Simulation summary

1. strontium zinc silicate (Sr₂ZnSi₂O₇) (P4̄2₁m, No. 113), zinc-on-strontium antisite (ZnSr), in the growth that favours it most: r2SCAN with HSE06 band edges E_f(q = +1, E_F = E_VBM) 0.43 eV, E_f(q = 0, E_F = E_VBM) 1.36 eV, E_f(q = -1, E_F = E_VBM) 6.13 eV, E_f(q = -2, E_F = E_VBM) 11.26 eV
2. ordered In₀.₅Al₀.₅Sb (R3m, No. 160), antimony-on-aluminum antisite (SbAl), in the growth that favours it most: r2SCAN+rVV10 with HSE06 band edges E_f(q = -4, E_F = E_VBM) 6.86 eV